At the RPBE level, Ru GB diffusion, Σ5 (001) twist boundary in fcc Rh (remark: the same calculation in r2SCAN missed its lab check; may depend on the cell's width) shows an Arrhenius activation energy for diffusion along [310], including any point-defect formation term of 2.04 eV. At the RPBE level, N diffusion along the coincidence interface of Cu(111) with Ta-terminated trigonal Ta2N(0001) (matched at 13:9 surface cells, rotated by 13.9°, Ta2N strained by -1.2% and -1.2%) (remark: the same calculation in r2SCAN missed its lab check; an idealized interface; some host atoms leave their sites in the lowest form; may depend on the cell's width) shows an Arrhenius activation energy for diffusion along [1̄01], including any point-defect formation term of 1.06 eV, an Arrhenius activation energy for diffusion along [12̄1], including any point-defect formation term of 1.06 eV, a minimum activation energy over directions, referenced to bulk diffusion of 0.20 eV and a difference between grain-boundary and bulk activation energies plus segregation energy (lowest-barrier direction) of -2.32 eV.